First-principles data

Crystal & Space group & Functional & Remark & Excess enthalpy over a mechanical mixture of P$\bar{6}$m2 GaBNAs and P$\bar{6}$m2 AlBNAs [meV per atom] \\
\hline
Ga$_2$AlB$_3$N$_3$As$_3$ & P$\bar{6}$2m & r2SCAN+rVV10 & doubtful: the cell and its end members may not have kept one structure & -1.926 \\